Computed values

Within RPBE//rev-vdW-DF2, CH<sub>2</sub>CHC(C)O/Ru(10-15) (remark: the same calculation in rev-vdW-DF2 missed its lab check) is found to have a formation energy (against CH4(g), H2O(g) and H2(g)) of 4.56 eV.
interstitial O in amorphous InGaZnO4 (cooled at 270 K/ps) (at a site where it rests at charge 0 as a peroxide ion, with O bonded to Zn at 2.02 Å, Ga at 2.06 Å, and O bonded to Ga at 1.98 Å, Zn at 2.03 Å, Fermi level at the conduction band minimum, against ½O2) was studied in HISS (remark: a learned potential made the glass; not checked against measurements, and a related check on crystals missed; one site in one model; includes a lasting rearrangement of the glass), where its formation energy (charge 0) equals 0.54 eV and its formation energy (charge -2) equals -2.76 eV.
MoF adsorbed on Mo(111) was studied in r2SCAN+rVV10//rev-vdW-DF2 (remark: the same calculation in rev-vdW-DF2 missed its lab check), where its formation energy (against Mo(s), HF(g) and H2(g)) equals -1.75 eV.
Within RPBE//rev-vdW-DF2, HCO/Ir(111) (remark: the same calculation in rev-vdW-DF2 missed its lab check) is found to have a formation energy (against CH4(g), H2O(g) and H2(g)) of 1.79 eV.